Simulation summary

According to DD-PBE0, fluorine incorporated in place of oxygen in an amorphous InGaZnO4 network quenched at 3 kelvin per picosecond (at an O site originally bonded to Ga at 1.90 Å, Zn at 1.92 Å, Zn at 2.01 Å, In at 2.30 Å) (remark: a learned potential made the glass; not checked against measurements; one site in one model; a lower form of another sort isn't counted) has a transition level below conduction band (+1/-1) of -0.78 eV.